Computed values

crystal, space group, case, functional, remark, result
β-Si₃N₄(0001) with 6.0 NH₂/nm² and 6.0 NH/nm², -, "band of the antisymmetric N-H stretch of NH2 bonded to Hf (3 modes per cell) at the reacting site after the step N-HfCl(NH2)2* + NH3 → N-Hf(NH2)3* + HCl (earlier: HfCl4 binds at N-H and loses Cl as HCl, then NH3 replaces the grafted group's Cl with NH2, releasing HCl (twice)), 1.5 nm² cell", rev-vdW-DF2, the product may have lower forms, average length of the bonds undergoing the stretching vibration 1.023 Å
amorphous TiO2, -, "reaction Ti-O + HCl → Ti-Cl + H-O of one molecule with one Ti-O bond, at one 1.92 Å bond picked for a low transition state, with the attacked Ti bonded to 5 O, and the leaving O to 3 Ti at angles of 101° and 131° to the bond", r²SCAN on r²SCAN+rVV10 geometries, not checked against measurements; a learned potential made the glass; the search is unsure in glasses with a metal, energy of the unreacted molecule adjacent to the bond vs. the isolated molecule and guest-free glass 0.67 eV
ZrC, Fm-3m, Sb on Zr's site, r²SCAN, -, partial charge on antimony from Bader analysis 1.65 e; Sb magnetic moment 0 μB; relaxation volume 0.2 Å^3; shortest Sb-C interatomic distance 2.35 Å
the aqueous cleavage of the Si-O bond of Si(OH)3-OAs(OH)2 (a cluster model of arsenic-doped oxide) by HF with HCl, -, "3 further explicit waters, etchant at 1 mol/L, its parts already together, associative path", r²SCAN-D4/SMD//B3LYP-D4, this method missed its lab check; the change with temperature is unreliable, log10(k_Eyring/s⁻¹) per bond at 80 °C with 1 mol/L pre-associated etchant 5.3
third transition state (TS3) in the aqueous hydrolysis of the Si-N bond of the SiF₃-NHSiF₃ cluster model of silicon nitride, -, "3 further explicit waters, in pure water, associative path; at this point: 2 H transfers", ωB97M-V/SMD//B3LYP-D4, -, WBI of the Si–N bond to the leaving group 0.53; net atomic charge of the silicon centre from intrinsic atomic orbitals 2.00 e; IAO atomic charge on the departing N atom -1.09 e
cyclo[C(CHCH₃)CHCHCHCH] surface species on rhodium (100), -, -, rev-vdW-DF2, this method missed its lab check on binding energies, "ΔG_ads (harmonic approximation, 200 °C, 10 Pa) -2.59 eV; ΔG_ads (harmonic approximation, 300 °C, 10 Pa) -2.29 eV; ΔG_ads (harmonic approximation, 400 °C, 10 Pa) -2.00 eV"
pristine copper (110) surface, -, "one impact of a neutral 25 eV Ar atom, incident along the normal, on a line that passes 1.25 Å from Cu at the top and 1.01 Å from Cu 1.1 Å below the top, slab at 0 K, depths below the host's highest atom, negative above it", r²SCAN molecular dynamics, "one trajectory, not a mean", instantaneous penetration depth of the projectile at 41.4 fs -0.09 Å; instantaneous penetration depth of the projectile at 43.4 fs -0.05 Å; instantaneous penetration depth of the projectile at 65 fs -0.42 Å; instantaneous penetration depth of the projectile at 83.8 fs -1.07 Å; instantaneous penetration depth of the projectile at 117.3 fs -2.35 Å; instantaneous penetration depth of the projectile at 133.7 fs -2.99 Å
"Ru(0001), with a quarter layer of O in hcp hollows (2×2)", -, "surface Ru atom (bonded to 9 Ru, and to O of the adsorbate; 1.2 Å below the adsorbate-free surface's top heavy atom) beside intact adsorbed SOCl2, coverage 0.99 per nm²", r²SCAN+rVV10, "at best metastable, as a reacted form is lower", Ru-Ru bond length (min) 2.57 Å; longest Ru-Ru bond distance 2.72 Å; length of the Ru-O bond to the adsorbed species 2.22 Å
m-zirconium dioxide, -, "nearest-neighbor V_O–Si_Zr pair, charge -1, spin 1/2, on the O site with 3 Zr at a mean 2.09 Å, about C1 symmetry, nucleus: Zr with 6 O at 2.03 to 2.31 Å and 1 Si at 2.77 Å, 2.77 Å from the atom with the most spin", PBEsol on HSE06 geometries, the isotropic part is numerically unsure by about 3 MHz; the isotropic part lacks core polarization, ⁹¹Zr Fermi contact term A_iso -8.00 MHz
a shorted capacitor of wurtzite Al0.67Sc0.33N (0001) between Ti-ended TiN(111) electrodes, -, "8 cation planes thick, ordered alloy with zigzag chains of the rarer cation, rock-salt TiN strained to fit the film, single domain, with Mg in place of all the outermost cations at its top interface, polarized away from the top interface, planes counted from the interface that the polarization points away from", r²SCAN+rVV10, not checked against measurements; the electrode is strained by up to 5.6%, DOS(EF) of cation plane 7 0.0075 per eV per cation; DOS(EF) of cation plane 8 0.029 per eV per cation
α-cristobalite SiO2(101) with 4.9 single silanols per nm², -, "those unreacted O-H bonds that were held in place (1 per cell) around the step O-SiMe3* + BCl3 → O-BCl2* + SiMe3Cl (earlier: SiMe3(NMe2) binds at O-H and loses NMe2 as HNMe2), 1.6 nm² cell", finite-field PBEsol, not checked against measurements; the product may have lower forms; each bond is taken as a local mode, "ΣI_IR of their stretches (after the step, E ∥ surface normal) 1 km/mol"
gas-phase reaction Pt(CH₃)₂(COD) + SiH₂Cl₂ → PtH(CH₃)(COD) + SiHCl₂CH₃, -, "cod: 1,5-cyclooctadiene", r²SCAN-D4//ωB97X-D3(BJ), "not checked against measurements; part of the path wasn't followed, so the barrier may be higher", enthalpy change at 298 K from the separated reactants to the singlet activated complex of step 2 of 2 48.7 kJ mol⁻¹
SiCl2I adsorbed on Si/Ti-terminated Ti5Si3(0001), -, -, rev-vdW-DF2, this method missed its lab check; the program warned about an electronic state, "E_f (vs. HCl(g), SiH₄(g), HI(g), H₂(g)) -5.26 eV"
decomposition of surface-bound O₃ to surface-bound O₂ and O on Ir(111) already carrying 5.8 O adatoms per nm², -, 1.03 nm² cell, harmonic transition-state theory on rev-vdW-DF2, this method missed its lab check on clean surfaces' barriers; any barrier to entering the layer is left out; no saddle was found on the path, "log10 of the reactive uptake coefficient at 300 °C, excluding site blocking by the layer 0.0"
a-InGaO (In:Ga = 2:1), -, "Ga atom (bonded to 5 O at 1.85 to 2.26 Å), defect-free, quenched sample 5", r²SCAN, such values missed their lab check; a learned potential made the glass, ⁷¹Ga quadrupole coupling constant (C_Q) 14.8 MHz; ηQ 0.45
aqueous-phase attack of the OH⁻ ion that cleaves the Si–N bond of Si(NH₂)₂(OH)-NHSiH₃ (a cluster representing silicon nitride), -, "2 further explicit waters, etchant at 1 mol/L, associative path", DLPNO-CCSD(T)/CBS//B3LYP-D4 plus ωB97M-V/SMD solvation, this method missed its lab check; the change with temperature is unreliable; ωB97M-V's Si-N barriers are far below those from measured etch rates, log10 of the per-bond transition state theory rate in s⁻¹ at 80 °C in 1 M etchant 2.5
a-GaZnO (Ga:Zn = 1:1), -, "Zn atom (bonded to 4 O at 1.92 to 2.12 Å), defect-free, quenched sample 7", HSE06 on r²SCAN geometries, such values missed their lab check; a learned potential made the glass, QCC C_Q for Zn-67 -21.2 MHz
CHOH surface species on a NiAl(100) slab with aluminum termination, -, -, rev-vdW-DF2, -, shortest C–Al bond length between adsorbate and surface 2.00 Å; shortest O–Al bond length between adsorbate and surface 1.98 Å; C–H bond length in the adsorbate 1.10 Å; C–O bond length in the adsorbate 1.55 Å; O–H bond length in the adsorbate 0.98 Å
intermediate of the gas-phase ligand exchange Ru(acac)2(CO)2 + BH3 → RuH(acac)(CO)2 + BH2OC(CH3)(CHC(CH3)(O)), -, "singlet, with both the old and the new bonds; acac: acetylacetonate", ωB97X-D3(BJ), -, "S − ΣS(free reactants) at 298 K, 1 bar -158.6 J/(mol K); length of the extra ruthenium-boron bond connecting the two reaction partners 2.58 Å; order of the additional ruthenium-boron bond between the two reacting species from Mayer analysis 0.25; sum of Hirshfeld atomic charges Σq over the fragment from reactant 1 0.22 e"
pristine Mo(110) slab, -, "band of the bend of CH bonded to two C and two Mo (mixed with the C-C stretch of CH bonded to two C and Mo; the highest in wavenumber of 7 such; one mode per cell) at the reacting site before the step C5H5* + H* → CpH (earlier: CpH dissociates at a bond to H), 1.1 nm² cell", GGA-PBEsol, not checked against measurements, IR band intensity per simulation cell (electric field along the surface normal) 0.0 km/mol
amorphous form of In₂O₃, -, "O atom (bonded to 3 In; 2.65 Å from the defect) at an O vacancy with one H 3.8 Å away (charge -1; as H on metal; the missing O was bonded to 3 In; the metals nearest to the vacant site are In at 1.8 Å, In at 1.9 Å, In at 2.2 Å, In at 3.5 Å and In at 3.5 Å)", r²SCAN, "such values missed their lab check; a learned potential made the glass; it may ionize in a larger cell; metals trap two of the electrons, and in HSE06 such forms are almost never as stable as charge +1", ¹⁷O C_Q 3.80 MHz; ηQ 0.30
reaction Rh(CH2CHCH2)(CO)2* → Rh(CO)2* + CH2CHCH2* on Si-terminated MnP-type RhSi(011) (axes b < a < c) precovered with 7.6 I per nm², -, 1.58 nm² cell, RPBE//rev-vdW-DF2, "an adsorbed state may be short-lived; the surface itself rearranges; the layer rearranges into a higher form than its reference, and a lower one may exist; only an estimate, as no saddle converged; the reactant is unbound in this method, so this means little", "forward barrier Ea,fwd, referenced to the adsorbed reactant 4.10 eV"
2H-tungsten diselenide, P6₃/mmc, "nearest-neighbor Hᵢ–Re_W pair, 2H polytype, at the measured lattice, charge +1, C2v symmetry, local vibrational mode: the 3rd highest of 3", r²SCAN, -, harmonic vibrational wavenumber 848 1/cm; harmonic frequency calculated in the 72-atom host supercell with one k-point 849 1/cm; harmonic vibrational frequency of the deuterated defect (H → D) 602 1/cm
adsorbed Zn5 cluster on fully H-capped 4H-SiC(0001) (one Si–H bond per top-layer Si), -, "lowest form found, unreacted with the surface", r²SCAN+rVV10, "this method missed its lab check; a larger cell may hold a lower, longer shape", "−E_form per atom of the adsorbed cluster, relative to isolated adatoms (positive = stable) 0.35 eV; dissociation energy for loss of one atom as an isolated adatom 0.36 eV; energy per metal atom referenced to the bulk phase of the metal 1.24 eV; cluster binding energy per atom with respect to atoms in vacuum (> 0 if bound) 0.44 eV; fragmentation energy into adsorbed clusters of 3 and 2 atoms 0.98 eV"
reaction Al(Me-amd)(CH3)* → Al(Me-amd)* + CH3* on Al/Cu-terminated θ-CuAl2(101), -, "Me-amd: N,N'-dimethylacetamidinate", rev-vdW-DF2, -, "Al–C distance in the transition state, breaking bond 2.55 Å; TS imaginary mode frequency with a frozen slab (absolute value) 96 1/cm; q_Bader(ads) at the TS 0.35 e; zero-point energy contribution to the forward activation barrier -0.03 eV"
reaction [CH3][N]1[SiH]2[N]([CH3])[C]12[CH3]* → [CH3][N]1[Si]2[N]([CH3])[C]12[CH3]* + H* on Ni(111), -, -, rev-vdW-DF2, not checked against measurements, "reaction energy E_rxn, non-interacting separate adsorbates -0.30 eV"
subsurface interstitial F under the Al/Rh-terminated RhAl(110) surface, -, "the most weakly bound atom of an adsorbed layer of 10.6 F atoms/nm² (8 per cell), with the others left on the surface, most stable site 2.15 to 4.3 Å deep", rev-vdW-DF2, "this method missed its lab check on pure metals; the layer reconstructs the surface, and other reconstructions may be lower; metastable, as a structure with a displaced host atom lies over 1 eV lower; reference state: metastable, as a structure with another adatom moved lies lower", energy relative to the adsorbed state F* 4.09 eV
Si(001)-(2×1) surface covered with adsorbed chlorine, -, "band of the antisymmetric Ge-H stretch of GeH3 bonded to Ge (2 modes per cell) at the reacting site after the step GeH4(g) + Cl* → GeH3* + HCl(g) (at a surface Ge atom next to Si), 2.4 nm² cell", r²SCAN+rVV10, not checked against measurements; the product may have lower forms, IR band intensity per simulation cell (electric field along the surface normal) 0.8 km/mol
distorted form of the adsorbate-free c-TaN(100) surface, -, "Cl atom (bonded to Ta, and to Ta of the surface; one of 4 alike) of intact adsorbed TaCl5, coverage 0.65 per nm²", r²SCAN ΔSCF on r²SCAN+rVV10 geometries, "not checked against measurements; the thin slab distorts; the surface is metastable, as it has a lower form; the slab is probably too thin, so it may be 0.4 eV off", "ΔEB(Cl 2p3/2) + Φ(adsorbate-free surface), relative to the average over 5 Cl bonded to Ta in gaseous TaCl₅ -3.27 eV; initial-state part of the Cl 2p3/2 shift (relative to Cl bonded to Ta in gaseous TaCl5, a mean over 5 such atoms, after adding the adsorbate-free surface's work function) -1.24 eV; final-state (screening) part of the Cl 2p3/2 shift (relative to Cl bonded to Ta in gaseous TaCl5, a mean over 5 such atoms, after adding the adsorbate-free surface's work function) -2.03 eV"
rutile stannic oxide, P4₂/mnm, "substitutional vanadium impurity at the tin site, net spin 1 μB at charge 0 and 2 μB at charge -1", DD-r²SCAN + one-dimensional multiphonon theory with HSE06 coupling, "other routes probably dominate; such values missed their lab check badly, and real capture can be far faster", direct MPE electron capture cross section at 300 K (initial charge 0) 8e-22 cm²
amorphous In-Ga-Zn-O (In:Ga:Zn = 2:1:1), -, "In atom (neighbours O at 2.02, 2.11, 2.17, 2.17 and 2.39 Å; nearest metal In at 3.14 Å; 4.36 Å from the defect) at an O vacancy with one H 3.4 Å away (charge 0; as H on metal; the missing O was bonded to 3 In and 1 Zn; the metals nearest to the vacant site are Ga at 1.7 Å, In at 1.8 Å, In at 2.3 Å, Zn at 2.9 Å and In at 3.6 Å)", LAK on r²SCAN geometries, a learned potential made the glass; this form is never the stable one in HSE06, s-projected atomic spin population (PAW sphere) 0.004 electrons; np↑ − np↓ within the atomic PAW sphere 0.001 electrons; d contribution to the atomic spin moment inside the PAW sphere 0.000 electrons
gaseous ZrH4, -, name: zirconium tetrahydride, r²SCAN-D4//ωB97X-D3(BJ), -, AEA 0.97 eV